DFT results

We ran r2SCAN+rVV10//rev-vdW-DF2 on the Ir(100) surface with a 2,4-pentanedionate adlayer (1.19 nm² cell, acac: acetylacetonate) (remark: not checked against measurements) and found that its E_f/adsorbate (mean) at 0.8 per nm², gas references CH4, H2O and H2 is 3.88 eV, its E_f/adsorbate (mean) at 1.7 per nm², gas references CH4, H2O and H2 is 3.74 eV, its E_f/adsorbate (mean) at 2.5 per nm², gas references CH4, H2O and H2 is 4.25 eV, its E_f/adsorbate (mean) at 3.4 per nm², gas references CH4, H2O and H2 is 4.59 eV and its E_f/adsorbate (mean) at 5.0 per nm², gas references CH4, H2O and H2 is 5.57 eV.
When reaction of adsorbed Co(tmeda)Cl2 with adsorbed SiI3 to give adsorbed Co(tmeda)Cl and adsorbed SiClI3 on Co/Si-terminated CoSi2(110) (tmeda: tetramethylethylenediamine) is calculated with RPBE//rev-vdW-DF2 (remark: close to its periodic image, so may depend on the cell's size; only an estimate, as no saddle converged), the ΔE‡ from the separately adsorbed reactants is 0.82 eV.
When a C atom (bonded to 3 H and F) of intact adsorbed CH3F on hydroxylated (-111) face of monoclinic-phase HfO2 bearing 2.3 terminal and 2.3 bridging OH groups per square nanometer (coverage 0.76 × 10¹⁴ cm⁻²) is calculated with HSE06 ΔSCF on r2SCAN+rVV10 geometries (remark: not checked against measurements; less sure, as electrons probably drifted into a level that the hole pulls down), the C 1s XPS chemical shift vs. the C atom bonded to 3 H and F in the free CH3F molecule is -1.00 eV.
When Re at the Zn position in zinc(II) selenide is calculated with r2SCAN (remark: this charge state isn't settled), the d_min(Re–Se), q = 0 is 2.57 angstrom and the distance of the Re atom from the lattice site, charge 0 is 0.02 angstrom.
We ran B3LYP-D4/C-PCM on the intermediate in the aqueous cleavage of the Si-O bond of Si(OH)3-OH by F⁻ (2 further explicit waters, etchant at 1 mol/L, associative path; at this point: adduct) and found that its Si–O distance to the leaving group is 1.743 angstrom, its new-bond length d(Si–F) is 1.772 angstrom and its entering group–reaction centre–leaving group bond angle is 178 deg.
We ran r2SCAN+rVV10 on Br/Al(100) with 12.6 Br atoms nm⁻² adsorbed on the originally clean surface (lateral cell area of 1.27 nm²) (remark: a rebuilt layer, which a real surface needn't reach; this method missed its lab check on level shifts) and found that its work function (WF) is 5.47 eV and its change in surface work function compared with the surface before modification is 1.05 eV.
We ran RPBE on diffusion of the Nb_Ti-v_Ti complex in α-titanium in #194 (path: the lowest for long-range travel within one plane) and found that its migration energy is 0.47 eV.
We ran TASK on r2SCAN geometries on MgZnO2 in space group Pmc2₁ with 3.12% Mo substitution on the Zn sublattice, 6.6×10²⁰ cm⁻³ (ordered alloy, periodic array of neutral dopants, at the undoped r2SCAN lattice, site symmetry 1, no spin-orbit coupling) (remark: not checked against measurements; another form is close in energy, and other methods may prefer it; its carriers are neither clearly free nor bound) and found that its centroid of the second-lowest majority-spin Mo d band in the conduction band, measured from the valence band maximum is 5.51 eV, its lower edge of the second-lowest majority-spin Mo d resonance in the conduction band relative to the valence band maximum is 5.26 eV, its upper band edge of the 2nd-lowest Mo d level (majority spin) in the CB above the VB edge is 5.89 eV, its occupation of the second-lowest resonant Mo d level in the conduction band, spin-majority channel is 0.0 % and its second-lowest majority-spin Mo d conduction-band level weight on Mo is 40 %.
When Se at the C position in 4H-carborundum in #186 (4H polytype, charge +1, spin 1/2, on the hexagonal site of C, about Cs symmetry, nucleus: Si with 4 C at 1.87 to 1.90 Å, 3.14 Å from the atom with the most spin, mean of 2 alike) is calculated with DD-PBE0 on HSE06 geometries, the net spin within the atom's Voronoi cell is 0.014 electrons.
We ran PBE0-D3(BJ)/SMD//B3LYP-D4 on HF-induced Si–Si bond scission in the silicon model cluster SiH(SiH3)2–SiH3 in the aqueous phase (microsolvated by 2 additional H2O, c(etchant) = 1 mol/L, direct path without an adduct) (remark: this method missed its lab check; the change with temperature is unreliable) and found that its log10 of the Eyring rate constant per bond (s⁻¹) at 80 °C and 1 M etchant is -8.9.
When a Cu interstitial in cubic AlGa3P4 in #215 (alloy with an ordered atomic arrangement) is calculated with r2SCAN with HSE06 band edges (remark: a lower state may be missing), the highest stable charge state is 1 e and the minimum stable charge state is 0.00 e.
We ran r2SCAN+rVV10 on Pbca Hf0.5Zr0.5O2 with 3.12% Mg cation-site substitution, 1.56% compensating O-site vacancies and 1.56% uncompensated O-site vacancies (stress-free, Zr16Hf15MgO62 SQS supercell, one configuration) and found that its O effective coordination number is 3.4 and its mean bond distance of O to its bonded neighbours is 2.133 angstrom.